Computed values

## metallic silver (Ag), -1% uniaxial deformation along [110]
DFT (r2SCAN) results
electron-phonon mass enhancement parameter λ: 0.140
electronic mean free path at T = 300 K: 49.80 nm
measured: unstrained Ag (Fm-3m): electron–phonon coupling constant 0.1 (point-contact (transport-like) lambda, free-electron model, point-contact spectroscopy)

## Pb4SSe2Te (R3m), +3% biaxial strain in the (11-20) plane, other dimensions held
GFN1-xTB (tight binding) results
strain energy per atom: 21.82 meV per atom
average in-plane stress (tensile positive): 3.846 GPa

## tetragonal CaCuSn (P4/nmm, #129)
DFT (PBEsol) results
enthalpy of formation: -0.46 eV per atom

## rhombohedral Al$_7$Bi$_3$P$_2$Sb$_2$ (R3m, #160)
PET-MAD-S 1.6 (machine-learned potential) results
elastic stiffness constant C$_{44}$: 27.94 GPa
Poisson's ratio (Voigt–Reuss–Hill average): 0.266
longitudinal acoustic velocity (polycrystalline average): 4.416 km/s
speed of sound (shear waves, polycrystal): 2.495 km/s
θ$_D$ from the mean sound velocity: 272.3 K

## CsK2I3 (P-3m1)
MGGAC results
average electron effective mass: 0.40 m0

## Rb2GeClBr3 (Immm)
DFT (r2SCAN) results
hole conductivity effective mass (directional harmonic mean): 0.170 m0

## tetragonal CrFe$_2$NZn (P4/mmm, #123)
SCAN results
net magnetization: 1.11 μ_B/atom

## tetragonal ordered Ta$_{0.75}$Nb$_{0.25}$W (P4/mmm, #123)
hybrid DFT (HSE06) results
volume per atom: 16.7 Å^3/atom